- LaTa₇O₁₉ (P6̄c2): r²SCAN volume per atom 12.5 Å3/atom